compound; symmetry; system; theory; remark; formation energy [eV]
Ca3Cu2Ga9; C2/m; V_{Ga}^{0} defect (8-fold site), 28-atom supercell, elemental reference states; PET-OMAD-S (machine-learned potential); -; 1.10
Au6AgSn5; Pm; neutral Sn vacancy (site 5 of 5), 24-atom cell, from the pure elements; DFT (r2SCAN); -; 1.26
BaNi4Au8; I4/mmm; neutral Ni interstitial, 26-atom cell, from the pure elements; r²SCAN+rVV10; -; 2.41
Cd3Hg2ZnTe6; P1; neutral Zn-on-Cd antisite (site 2 of 3), 36-atom cell, from the pure elements; DFT-PBEsol; -; 0.00
ordered Ge0.625Si0.375; Amm2; Si_{i}^{0} defect, 48-atom supercell, Ge-rich conditions; DFT (r2SCAN); -; 4.03
Co5Fe11; P4/mmm; V_{Fe}^{0} defect (site 2 of 4), 32-atom supercell, Fe-rich conditions; PET-OMat-S (machine-learned potential); -; 1.82
DyLiSe2; R-3m; V_{Li}^{0} defect, 28-atom supercell, elemental reference states; PET-OMat-S (machine-learned potential); -; 2.59
PtSe; P42/m; Se_{Pt}^{0} defect (site 1 of 3), 32-atom supercell, Se-rich conditions; hybrid DFT (HSE06); doubtful: it includes the strain energy of another functional's geometry; 0.91